Computed values

crystal & space group & system & functional & remark & result \\
\hline
titanium carbide (TiC) & Fm$\bar{3}$m, No. 225 & bound P–vacancy pair, with the vacancy on the C site,, P neighboring 6 Ti, incl. C vacancy formation, μ_P from P2(g), μ_C from pure C & PBEsol on rescaled r2SCAN geometries & not checked against measurements & solution energy without ZPE correction -0.21 eV; solution energy including r2SCAN zero-point energy -0.15 eV \\
ferroelectric o-phase (Pca21) ZrO$_{2}$ (001) layer between two grounded W (110) contacts & - & 8 cation planes thick, bcc W strained to fit the film, abrupt single-domain model, polarization counted from cubic fluorite, with 1/2 O added and 1/2 H added for each outermost cation at its top interface, at the top electrode & LDA on r2SCAN+rVV10 geometries & the same calculation in r2SCAN+rVV10 missed its lab check; includes any change in the interface's bonding & electron barrier change ΔΦ$_{n}$ upon polarization switching (away from the electrode minus toward it) 0.06 eV \\
6-atom Mg cluster on the Pt(111) surface & - & most stable configuration found, no reaction with the surface & RPBE & the same calculation in r2SCAN+rVV10 missed its lab check; a larger cell may hold a lower, longer shape & binding energy per atom relative to isolated adatoms (positive = bound) -0.27 eV; energy cost of splitting off one atom as an isolated adatom -0.40 eV; energy per atom relative to the bulk metal -1.06 eV; energy released per atom on forming the adsorbed cluster from free gas-phase atoms (positive if exothermic) 2.39 eV; fragmentation energy into adsorbed clusters of 4 and 2 atoms -0.53 eV; fragmentation energy into adsorbed clusters of 3 and 3 atoms -0.76 eV \\
aluminum (Al) & Fm$\bar{3}$m, No. 225 & random substitution of aluminum by iodine, 2.9 for every 100 atomic sites of the perfect crystal & PBEsol & many defects may have changed form on relaxing; a cell changed shape, which a film might not allow & rms displacement u$_{rms}$ of atoms from their lattice sites 0.26 Å; ε₁,max over all cells, relative to the perfect crystal at equal volume, ±2 points 3.6 % \\
reconstructed clean β-Si$_{3}$N$_{4}$(0001) & - & recoil ejection of Si from the surface, Si recoil perpendicular to and away from the surface, site 0.61 Å below the outermost atom, 4 Si–N surface bonds, cell area 1.50 nm², 0 K & r2SCAN molecular dynamics & not checked against measurements & outward kinetic energy of escaped silicon (estimated, 19.68 eV recoil) 0.70 eV; outward kinetic energy of escaped silicon (estimated, 20.55 eV recoil) 2.83 eV \\
reaction Al(Me-amd)* → Al* + Me-amd* on Al-terminated Ni2Al3(10-11) & - & Me-amd: N,N'-dimethylacetamidinate & rev-vdW-DF2 & this method missed its lab check & activation energy from the adsorbed reactant 0.66 eV \\
a-GeSe$_{2}$ & - & one N2 molecule, one amorphous cell, at the diffusion path's bottleneck, nearest atom 2.51 Å from its center in the gas-free matrix, minimum penetrant–matrix distance N–Se 2.97 Å & r2SCAN+rVV10 & not checked against measurements; a learned potential made the glass & E$_{a}$ for permeation (highest transition state on the easiest route through the glass vs. the free gas) 0.63 eV; activation energy for diffusion, from the most stable site to the top of the easiest path through the glass 0.86 eV; zero-point energy correction to the permeation barrier 0.03 eV \\
a-La$_{2}$Si$_{2}$O$_{7}$ & - & one Ne atom, guest stationary in the most stable position of one cell, its centre 2.39 Å from the nearest atom of the empty glass, nearest guest–host pair Ne–O at 2.57 Å & r2SCAN+rVV10 & a learned potential made the glass & net charge on the Ne atom by Bader partitioning -0.04 e; maximum atomic displacement of the glass 0.27 Å; E$_{strain}$ (glass) 0.07 eV \\
orthorhombic antipolar ZrO$_{2}$ (space group No. 61, Pbca) containing gadolinium on 12.5% of its cation sites and charge-balancing oxygen vacancies on 3.12% of its O sites & - & in-plane lattice fixed to the polar phase's (111) plane at -2% biaxial strain, most stable orientation of this phase, one Zr$_{28}$Gd$_{4}$O$_{62}$ special quasirandom structure & r²SCAN & not checked against measurements; 4f levels left out & computed electronic band gap (counting any defect levels) 4.22 eV \\
α-alumina & - & Nb-for-Al substitution, charge +1, spin 1/2, about C1 symmetry, nucleus: Al with 6 O at 1.84 to 1.98 Å, 3.29 Å from the atom with the most spin & HSE06 & the isotropic part lacks core polarization & ²⁷Al isotropic hyperfine coupling constant 20.2 MHz; b(²⁷Al) = (A$_{∥}$ − A$_{iso}$)/2 1.36 MHz \\
C dangling bond (backed by three C, a C on a Si site of the top layer) with Sb in place of the C near the interface of SiO2 on the polar faces of 4H-SiC (model 4) & - & 1.1 Å inside 4H-SiC from interface 1, SiO$_{2}$/4H-SiC on the (0001) Si face & HSE06 & one site in one model; shallow levels aren't counted & charge state stable throughout the bandgap of 4H-SiC 0.00 e \\
free-standing (001) slab of tetragonal (P42/nmc) ZrO$_{2}$ with 2 cation layers & - & indexed with a = 3.6 Å, b = 3.6 Å, c = 5.2 Å, coverage of 2 H$_{2}$O per 26 Å² on each surface & HSE06 on r2SCAN+rVV10 geometries & this method missed its lab check; it may have no barrier to the lower form; sensitive to the arrangement of H; only metastable; the k-mesh can miss a band edge & bulk-referenced IP of the surface with the higher vacuum energy 6.85 eV; bulk-based ionization potential (IP) of the surface with lower E$_{vac}$ 6.20 eV \\
a-SnO$_{2}$ & - & reaction Sn-O + CH3OH → Sn-OCH3 + H-O of one molecule with one Sn-O bond, single 1.92 Å bond picked for low TS energy, attacked Sn 6-fold coordinated by O, leaving O 2-fold coordinated by Sn, bond angle at that O 140° & r2SCAN+rVV10 & a learned potential made the glass; other bonds change too; the attacked bond doesn't fully break & zero-point vibrational energy correction to the reaction energy (isolated molecule and bare glass as reactants) 0.15 eV \\
a-GaZnO (Ga:Zn = 2:1) & - & Zn atom (neighbours O at 1.93, 1.95 and 1.96 Å; nearest metal Zn at 2.86 Å; 1.76 Å from the defect) at an O vacancy (charge +1; the missing O was bonded to 2 Ga and 2 Zn; nearest metals Zn at 1.8 Å, Zn at 1.8 Å, Ga at 2.1 Å, Ga at 2.4 Å and Ga at 3.5 Å) & HSE06 on r2SCAN geometries & a learned potential made the glass; this form is never the stable one in HSE06 & s contribution to the local spin moment in the PAW sphere 0.025 electrons; p-orbital spin population in the atom's PAW sphere 0.026 electrons; l = 2 spin population in the atom's PAW augmentation sphere 0.013 electrons \\
Al(CH$_{3}$CH(CH$_{2}$)CH$_{3}$)3(ads) → Al(CH$_{3}$CH(CH$_{2}$)CH$_{3}$)2(ads) + CH$_{3}$CH(CH$_{2}$)CH$_{3}$(ads) on RuAl(100), Al termination & - & - & harmonic transition-state theory on RPBE//rev-vdW-DF2 & the reactant is unbound in this method, so this means little & log10 of the rate constant of the forward reaction in s⁻¹ at 200 °C 9.9; log10 of the rate constant of the forward reaction in s⁻¹ at 300 °C 10.5; log10 of the rate constant of the forward reaction in s⁻¹ at 400 °C 11.0 \\
hydroxylated monoclinic HfO2(-111), with 2.3 terminal OH and 2.3 bridging OH per nm² & - & C atom (in C6H16HfN2; bonded to 3 H and N; C-N 1.45 Å) of the adsorbed product of the step O-H* + O-Hf(NEtMe)3* → (O)2Hf(NEtMe)2* + HNEtMe (earlier: Hf(NEtMe)4 binds at O-H and loses NEtMe as HNEtMe), coverage 0.76 per nm² & HSE06 ΔSCF on r2SCAN+rVV10 geometries & not checked against measurements; the product may have lower forms & C 1s core-level shift (CLS) vs. C bonded to 3 H and N in gas-phase TEMAH, averaged over 4 such atoms -0.19 eV \\
an O vacancy holding one H in amorphous In-W oxide (In:W = 5:1) & - & - & HISS & a learned potential made the glass; not checked against measurements & site-to-site variation (standard deviation) of the reaction energy per H, vacancy (q = 0) filled from H$_{2}$ gas to give the filled vacancy (q = +1), Fermi level at CBM 1.02 eV \\
a-ZnSnO$_{3}$ & - & reaction Zn-O + H2 → Zn-H + H-O of one molecule with one Zn-O bond, for cleavage of one typical Zn–O bond of length 2.06 Å, Zn center bound to 5 O, departing O bound to 2 Sn and 2 Zn, angles at O of 104°, 109° and 110° to the bond & PBE0-D3(BJ) on r2SCAN+rVV10 geometries & a learned potential made the glass; reducing the cations instead may be far more favourable; the attacked bond doesn't fully break & computed product-state energy gap of the cell at the Gamma point 2.06 eV \\
Cu(acac)2 adsorbed on Al-terminated θ-CuAl2(001) & - & acac: acetylacetonate & rev-vdW-DF2 & the surface itself rearranges & longest Cu–O bond in the adsorbed species 2.23 Å \\
F on O's site in amorphous In-Ga-Zn oxide (In:Ga:Zn = 2:1:1) & - & at an O site originally bonded to Ga at 1.86 Å, Ga at 1.90 Å, In at 2.05 Å, Fermi level at the conduction band minimum, against ½F2 and ½O2 & HSE06 (relaxed in HSE06) & a learned potential made the glass; not checked against measurements; one site in one model; includes a lasting rearrangement of the glass & ΔE$_{f}$ (charge +1) -1.09 eV \\
N at the Σ3 (110) twist grain boundary in bcc W & - & one solute atom per 0.85 nm² & r²SCAN & not checked against measurements & ΔE$_{FS}$, interstitial solute from bulk W to the cleaved surface, solute not relocated after cleavage (negative if bound) -3.48 eV \\
adsorbed Cl atom on suspended monolayer WSe$_{2}$ (2H phase) under 2% biaxial compression & - & - & rev-vdW-DF2 & its spin or shape changed in this method; not checked against measurements & neutral defect formation energy referenced to Cl$_{2}$ gas 0.22 eV \\
amorphous Al3O3N & - & reaction Al-O + NH3 → Al-NH2 + H-O of one molecule with one Al-O bond, at one 1.98 Å bond picked for a low transition state, with the attacked Al bonded to 4 O and 1 N, and the leaving O to 3 Al at angles of 89° and 138° to the bond & r2SCAN+rVV10 & barely checked against measurements; a learned potential made the glass; other bonds change too; probably about 0.2 eV too low, to judge by coupled cluster on molecules; the search is unsure in glasses with a metal; includes the molecule's move from another atom, where it may react more easily; the attacked bond doesn't fully break; a higher saddle may lie on the way & barrier height from the molecule's lowest-energy configuration adjacent to the bond 0.59 eV \\
the fourth transition state in the aqueous cleavage of the Si-N bond of SiF3-N(SiH3)2 (a cluster model of silicon nitride) by acid hydrolysis with H3O⁺ & - & 2 further explicit waters, etchant at 1 mol/L, associative path; at this point: Si-N breaks & B3LYP-D4/C-PCM & - & Si–N distance to the leaving group 2.688 Å; abs(ν$_{imag}$) 124 cm⁻¹ \\
chlorine-terminated silicon (111) with one chlorine atom on each outermost silicon atom & - & O atom (in C4H10AlO; bonded to C and Al) of reacted AlMe2(OiPr) (split into C4H10AlClO (with Cl from the slab, with no bond to the surface) and CH3 (on Si)), surface concentration Γ = 0.87 nm⁻² & PBEsol ΔSCF on r2SCAN+rVV10 geometries & its lab check passed, but had no case like this; other products may be lower & O 1s core-level binding energy (CLBE, from the surface's pre-adsorption vacuum level, aligned to one measured peak) 536.41 eV \\
ordered Hf$_{0.5}$Zr$_{0.5}$O$_{2}$ & Pc, No. 7 & Zn-for-Hf substitution, overall spin moment 1 μB when the defect charge is -1, 0 μB when it is -2 & HSE06 & one charge is never the lowest (negative U); the carrier changes its orbital on the way; the host also self-traps holes; such barriers missed their lab check, and real ones can be far lower & hole capture barrier from Marcus theory (initial charge state -2) 0.01 eV \\
beta-gallium oxide & C2/m, No. 12 & Rh-for-Ga substitution, Ga site with O coordination number 6 and average bond distance 2.00 Å, supercell moment 2 μB for charge +2, 1 μB for charge +1 & HISS & such values missed their lab check & vertical emission energy for radiative electron capture at charge state +2 4.05 eV \\
the gas-phase protolysis Ti(CH3)2Cp2 + HI → Ti(CH3)Cp2I + CH4 & - & - & r2SCAN-D4//ωB97X-D3(BJ) & the same calculation in ωB97M-V missed its lab check on activation energies & enthalpy of the singlet transition state for step 2 of 2 relative to the separated reactants at 298 K -54.9 kJ mol⁻¹ \\
thermal ALD of Ir on Ir(100) using Ir(C$_{2}$H$_{4}$)$_{2}$(acac) and CH$_{3}$OH & - & doses: 10 Pa for 2 s then 100 Pa for 10 s, with 5 s purges, acac: acetylacetonate & a mean-field microkinetic model on r2SCAN+rVV10//rev-vdW-DF2 (worse than guessing on published processes) & this model missed its lab check; the precursor already loosens a ligand as it lands; the model has no sink for the precursor's carbon, so any that stays limits growth; no growth of Ir, with solid C favoured; that may be false, as this functional puts deposition too far uphill & net Ir deposition per ALD cycle at 100 °C 0.00 atoms/nm²; net Ir deposition per ALD cycle at 200 °C 0.00 atoms/nm²; net Ir deposition per ALD cycle at 300 °C 0.00 atoms/nm²; net Ir deposition per ALD cycle at 400 °C 0.00 atoms/nm² \\
model 2 of the SiO$_{2}$/Si(001) interface & - & O atom (bonded to 2 Si at 1.62 to 1.64 Å with an angle of 133°; 2.6 Å from the defect's centre; 1.5 Å into the amorphous SiO2 from the interface) at interstitial H (charge 0; spin moment 1 μB; 0.1 Å into the Si from the interface) in a stack & PBEsol ΔSCF on HSE06 geometries & atoms' shifts narrowly missed their lab check; one small model of the interface; the mean of any spin-split line & O 1s binding energy shift relative to the average inside the defect-free amorphous SiO$_{2}$ -0.61 eV \\
hexagonal lanthanum oxide & P$\bar{3}$m1, No. 164 & Zr-H pair (Zr$_{\mathrm{La}}$–H$_{\mathrm{i}}$), charge +1, spin 1/2, about C1 symmetry, nucleus: Zr with 5 O at 2.05 to 2.22 Å and 1 H at 2.42 Å, part of the defect, 2.42 Å from the atom with the most spin & DD-PBE0 on HSE06 geometries & not checked against measurements; this charge is never the stable one & C$_{Q}$(⁹¹Zr) -47.6 MHz \\
a-InGaO (In:Ga = 1:2) & - & H on metal at interstitial H (charge -1) & HSE06 on r2SCAN geometries & such values missed their lab check, which had only other elements; a learned potential made the glass; some sites include a lasting rearrangement of the glass; most sites probably have a lower form & magnitude of the ²H NQCC C_Q, 32-site average 0.068 MHz; min abs(C_Q) for ²H over 32 sites 0.036 MHz; highest absolute value of C_Q(²H) across 32 sites 0.096 MHz; ²H C_Q magnitude std. dev. (1σ, 32 sites) 0.018 MHz; mean magnitude of the nuclear quadrupole coupling constant C_Q of ²H over the 7 sites bonded to 1 Ga 0.083 MHz; mean magnitude of the nuclear quadrupole coupling constant C_Q of ²H over the 5 sites bonded to 2 Ga 0.082 MHz \\